DFT results

compound, functional, remark, result
SiH2Cl2/Rh(211) adsorption system, rev-vdW-DF2, -, vibrational zero-point energy change accompanying adsorption 0 eV; Bader charge on the adsorbate (net) 0.05 e; change in work function due to adsorption of one adsorbate per 1.07 nm² -0.76 eV; highest harmonic wavenumber of the adsorbate 2189 cm⁻¹
CH2NH/Pt(111) adsorption system, rev-vdW-DF2, -, vibrational zero-point energy change accompanying adsorption 0.09 eV; Bader charge on the adsorbate (net) -0.14 e; change in work function due to adsorption of one adsorbate per 1.29 nm² -0.61 eV; highest harmonic wavenumber of the adsorbate 3336 cm⁻¹
cyclo[CH(SiCl3)CHCHCHCH] adsorbate on the Si-terminated (112) facet of tetragonal MoSi2, rev-vdW-DF2, -, vibrational zero-point energy change accompanying adsorption 0.03 eV; Bader charge on the adsorbate (net) -1.10 e; change in work function due to adsorption of one adsorbate per 1.24 nm² 0.05 eV; highest harmonic wavenumber of the adsorbate 3112 cm⁻¹
Ti(CH3)Cl3 adsorbed on Si/Ti-terminated C54-TiSi2(131) (axes a < b < c), rev-vdW-DF2, "some starts fell apart, so it may be short-lived", vibrational zero-point energy change accompanying adsorption 0.05 eV; Bader charge on the adsorbate (net) -0.80 e; change in work function due to adsorption of one adsorbate per 1.11 nm² 0.54 eV; highest harmonic wavenumber of the adsorbate 3022 cm⁻¹